Calculated properties

According to B3LYP-D4/C-PCM, the second transition state in the aqueous cleavage of the Si-H bond of Si(GeH3)F2-H (a cluster model of SiGe) by HF (3 further explicit waters, etchant at 1 mol/L, associative path; at this point: Si-H breaks and H transfer) has a Si–H(leaving group) distance of 1.754 Å and an imaginary frequency magnitude of 661 cm^-1.
At the transition-state theory on ωB97M(2)//PBE0-D3(BJ) level, the gas-phase reaction Si(NEtMe)4 → SiH(NEtMe)3 + MeN=CHMe (remark: not checked against measurements) shows a lg(k∞/s⁻¹) at T = 200 °C of -22.6, a lg(k∞/s⁻¹) at T = 300 °C of -16.4 and a lg(k∞/s⁻¹) at T = 400 °C of -12.0.
At the HISS level, the point defect V_Zn in monoclinic indium gallium zinc oxide (P2/m) (ordered cations, spin moment of 0 μB in the 0 charge state and 1 μB in the -1 charge state, with the 0 state in a metastable geometry) (remark: one charge is never the lowest (negative U); may be a broken-symmetry spin state; this method missed its lab check) shows an ε(0/−) − E_v of 1.26 eV and an E_c − ε(0/−) of 2.78 eV.
According to BEEF-vdW on rev-vdW-DF2 geometries, an ordered monolayer of the amine C18H39N (R-NH2 → RNH2*, R = octadecyl) on bare Cu(100) (5.26 molecules per nm², 2 per cell) (remark: this kind of calculation missed its lab check; such changes were mostly too negative; not every molecule is bonded to the surface) has a ΔWF upon coating of -2.10 eV.
At the B2GP-PLYP-D3(BJ)//ωB97X-D3(BJ) level, the gas-phase dissociative ionization e⁻ + TaOBr2 → TaOBr⁺ + Br + 2 e⁻ (remark: not checked against measurements) shows a thermodynamic threshold energy at 0 K of 12.39 eV.
According to LAK, Al on W's site in a stack of orthorhombic Hf0.5Zr0.5O2 between W(001) electrodes with 6.0 more O per nm² (interface 1, electrode-side interfacial plane, coordination 2 O + 6 W, 7.5×10^13 cm^-2) (remark: one site in one model; only its sign was checked against measurements) has a change in the barrier to electrons at the gate electrode (positive when the effective work function goes up) of -0.15 eV.
At the PBE0-D3(BJ)//ωB97X-D3(BJ) level, the reactant-side complex along the gas-phase abstraction path from MoOCl₃ + SiH₃ to MoOCl₂ + SiH₃Cl (total spin 1) (remark: not checked against measurements) shows a relative enthalpy at 298 K (vs. separated reactants) of -15.3 kJ/mol.
At the harmonic transition-state theory on rev-vdW-DF2 level, the reaction Al(CH3)3Cl* + Ti(CH3)Cl2* → Ti(CH3)2Cl2* + Al(CH3)2Cl* on Al-terminated Al3Ti(110) (remark: this method missed its lab check on barriers; the saddle is only one stage's, and another may be higher; DFT didn't follow the whole path) shows a lg(k_f/s⁻¹) at 200 °C, site-normalised, unit coverages of 10.5, a lg(k_f/s⁻¹) at 300 °C, site-normalised, unit coverages of 10.8 and a lg(k_f/s⁻¹) at 400 °C, site-normalised, unit coverages of 10.9.
At the optB88-vdW//rev-vdW-DF2 level, N(CH3)3 adsorbed on Ni-terminated δ-Ni2Si(100) (axes b < a < c) (remark: the same calculation in rev-vdW-DF2 missed its lab check on binding energies) shows a harmonic free energy of adsorption at 10 Pa and 200 °C of -0.28 eV, a harmonic free energy of adsorption at 10 Pa and 300 °C of -0.03 eV and a harmonic free energy of adsorption at 10 Pa and 400 °C of 0.22 eV.
At the RPBE//rev-vdW-DF2 level, CH₃CH* on tetragonal MoSi₂(110) (Mo/Si termination) (remark: the same calculation in rev-vdW-DF2 missed its lab check) shows a formation energy relative to CH₄(g) and H₂(g) of 1.94 eV.
According to r²SCAN + a Boltzmann size-effect model, eta2-CuAl (C2/m) ((110) single crystal, transport along [11̄0], fully diffuse surface scattering (p = 0)) (remark: not checked against measurements; its bulk resistivity comes from a calculation that missed its lab check) has a resistivity of a 5 nm wide square wire at 295 K of 34.7 μΩ cm, a resistivity of a 10 nm wide square wire at 295 K of 20.6 μΩ cm and a resistivity of a 20 nm wide square wire at 295 K of 13.1 μΩ cm.
At the transition-state theory on rev-vdW-DF2//r²SCAN+rVV10 level, the reaction Mo(C6H6)2 → C12H11Mo* + H* (by C-H scission) at a full inhibitor layer of (dimethylamino)trimethylsilane (bound by SiMe3(NMe2) → SiC5H14N* + ½ H2; 2.0 per nm²), less one molecule per cell, on clean (110) facet of Mo (cell footprint 1.54 nm², gas pressure set to 10 Pa) (remark: not checked against measurements; a structure isn't fully relaxed; with estimated vibrations) shows a log10 of the reactive uptake coefficient at 250 °C of 0.0.
According to PBEsol + Boltzmann transport, fcc Rh(110) with a single C adatom per supercell (surface area per cell: 123 Å²) (remark: the same calculation in r2SCAN missed its lab check) has a fraction of drift momentum lost in surface scattering, 1 - p (0 if specular) of 0.608, a Δρ·d per surface, thick-film limit, averaged over current directions of 3.65 μΩ cm nm, an excess resistivity × film thickness per surface, thick-film limit, for current flow along [11̄0] of 3.02 μΩ cm nm, an excess resistivity × film thickness per surface, thick-film limit, for current flow along [001] of 4.28 μΩ cm nm, an effective diffuse-scattering area per defect of 15.6 Å² and an increase in ρt over the clean surface, normalized to 1 defect per nm² of 0.94 μΩ cm nm.
According to r²SCAN+rVV10, the band of the bend of CH bonded to two C (mixed with the C-C stretch of CH bonded to two C; skeletal bend at C bonded to two C and N; the 2nd highest in wavenumber of 9 such; one mode per cell) at the reacting site after the step OH* + aniline → NHPh* + H2O on hydroxylated monoclinic HfO2(-111), with 2.3 terminal OH and 2.3 bridging OH per nm² (1.3 nm² cell) (remark: not checked against measurements; the product may have lower forms) has a surface-normal component of the infrared intensity per cell of 1.2 km/mol.
At the optB88-vdW//rev-vdW-DF2 level, the reaction NH2* + O* → NH* + OH* on Si-terminated PtSi(011) (axes b < a < c) (remark: the same calculation in rev-vdW-DF2 missed its lab check; the surface itself rearranges) shows an activation energy relative to the separately adsorbed reactants of 0.53 eV.
According to PBEsol (partly with r²SCAN force constants) + T-matrix and Boltzmann transport, a vacancy on Al's site in wurtzite AlN (P63mc) (charge -3, no free-carrier scattering, averaged over directions) (remark: the same calculation in r2SCAN missed its lab check on dopants that give free carriers; the defect's scattering is probably a little low; a lower structure may have been missed; this charge state may not be the stable one; rough, as a distortion around the defect is nearly unstable) has a n_defect for a 10% reduction in κ_L at 300 K of 4.2e+18 per cm³ and a n_defect for a 50% reduction in κ_L at 300 K of 5.5e+19 per cm³.
According to RPBE, the point defect V_Al in trigonal Pd₂Al₃ (P3̄m1) (remark: the same calculation in r2SCAN missed its lab check on diffusion in compounds) has an effective defect formation energy in the stoichiometric compound at 300 °C of 1.69 eV.
At the transition-state theory on HSE06-D3(BJ)//r²SCAN+rVV10 with a ωB97M-V cluster correction level, the etch step (*O)SiF3 + CH2F2(g) → *OCH2F + SiF4(g) (CH2F2 breaking the last Si-O back bond; once the site has reacted with 2 HF) on α-cristobalite SiO2(101) with 4.9 single silanols per nm² (1.63 nm² cell) (remark: r2SCAN+rVV10 missed its lab check on barriers) shows a log10(r/s⁻¹) for barrier crossing per vacant site from the gas at 1 Torr and 25 °C of -37.5, a log10(r/s⁻¹) for barrier crossing per vacant site from the gas at 1 Torr and 250 °C of -21.5, a log10(r/s⁻¹) for barrier crossing per vacant site from the gas at 1 Torr and 600 °C of -12.7, a decadic logarithm of the barrier-crossing rate constant in s⁻¹ from the adsorbed state at 25 °C of -31.7, a decadic logarithm of the barrier-crossing rate constant in s⁻¹ from the adsorbed state at 250 °C of -13.8 and a decadic logarithm of the barrier-crossing rate constant in s⁻¹ from the adsorbed state at 600 °C of -4.2.
According to ωB97M-V//ωB97X-D3(BJ), the gas-phase dissociative ionization e⁻ + Ge(CH2tBu)Cl3 → Ge(CH2tBu)Cl2⁺ + Cl + 2 e⁻ (remark: not checked against measurements) has a thermodynamic threshold energy at 0 K of 11.23 eV.
According to DFT-PBEsol, diffusion of the Ni vacancy along the Σ5 (210)[001] symmetric tilt grain boundary in fluorite NiSi2 (remark: not checked against measurements) has an energy of the defect at the boundary minus that of the same defect in bulk NiSi₂ of -0.96 eV.
According to DD-PBE0 on HSE06 geometries, the point defect Cr_Si in 4H-carborundum (P6₃mc) (4H polytype, q = +1, S = 1/2, hexagonal Si site, near-C1 symmetry) has a total spin population on the C atoms of -0.22 electrons, a total spin population on the Cr atoms of 1.16 electrons and a total spin population on the Si atoms of 0.06 electrons.
At the r²SCAN-D4//ωB97X-D3(BJ) level, the loss of Br⁻ from CHBr₃ on gas-phase electron attachment to leave neutral CHBr₂ (remark: not checked against measurements) shows a thermodynamic threshold energy at 0 K of -0.92 eV.
According to LAK on r²SCAN geometries, a Zn atom (bonded to 5 O at 1.94 to 2.28 Å) in amorphous In-Ga-Zn oxide (In:Ga:Zn = 4:1:1) (defect-free, quenched sample 1) (remark: such values missed their lab check; a learned potential made the glass) has a C_Q (e²qQ/h) of ⁶⁷Zn of -33.0 MHz.
According to r²SCAN+rVV10, a C atom (bonded to 3 H and Pt, and to Ru of the surface) of intact adsorbed Pt(MeCp)Me3 on O(2×2)/Ru(0001) surface with hcp-site O at 1/4 ML coverage (adsorption density 0.99 nm⁻²) (remark: partly dissociated, with a bond stretched by over 18%) has a minimum bond distance r_min(C–H) of 1.09 Å, a longest C-H bond distance of 1.14 Å, a C–Pt bond length of 2.05 Å, an adsorbate–surface C–Ru bond length of 2.47 Å and a vertical distance above the highest heavy atom of the adsorbate-free surface of 1.2 Å.